Simulation summary

## F_i in amorphous InGaZnO4 generated with a cooling rate of 3 K/ps, charge -1, as a fluoride ion, with F bonded to Zn at 1.89 Å, Ga at 2.10 Å
r²SCAN results
remark: a learned potential made the glass; a lower form exists
highest harmonic wavenumber of the defect's atoms, with the host held: 441 cm-1
Bader charge of that F: -0.80 e

## O interstitial in amorphous Ga-Zn-O (Ga:Zn = 1:2), charge -2, as an oxide ion, with O bonded to Zn at 1.94 Å, Ga at 1.94 Å, Zn at 1.98 Å, Zn at 2.27 Å
r²SCAN results
remark: a learned potential made the glass
highest harmonic wavenumber of the defect's atoms, with the host held: 592 cm-1
Bader charge of that O: -1.29 e

## O interstitial in amorphous In-Zn-O (In:Zn = 1:3), charge -2, as an oxide ion, with O bonded to Zn at 1.96 Å, Zn at 1.97 Å, In at 2.16 Å
r²SCAN results
remark: a learned potential made the glass
highest harmonic wavenumber of the defect's atoms, with the host held: 504 cm-1
Bader charge of that O: -1.30 e

## F on O's site in amorphous In-Zn oxide (In:Zn = 2:1), charge +1, as a fluoride ion, with F bonded to Zn at 2.20 Å, In at 2.23 Å, Zn at 2.48 Å, In at 2.55 Å
r²SCAN results
remark: a learned potential made the glass
highest harmonic wavenumber of the defect's atoms, with the host held: 280 cm-1
Bader charge of that F: -0.81 e

## chlorine incorporated in place of oxygen in an amorphous In-Zn-O network (In-to-Zn ratio of 5 to 1), charge +1, as a chloride ion, with Cl bonded to In at 2.65 Å, In at 2.77 Å, In at 2.81 Å, In at 2.88 Å
r²SCAN results
remark: a learned potential made the glass
highest harmonic wavenumber of the defect's atoms, with the host held: 249 cm-1
Bader charge of that Cl: -0.69 e